- Au2As2SeS (Pc): r2SCAN+D3(BJ) formation energy -0.12 eV/atom
- Zr2ScRh3 (Immm): MACE-MPA-0 (machine-learned potential) formation energy -0.85 eV/atom
- Zr6PdGa (Pm-3): AM05 (remark: doubtful: it includes the strain energy of another functional's geometry) formation energy -0.34 eV/atom
- RuIrNi3Al5 (P4mm): PBEsol formation energy -0.74 eV/atom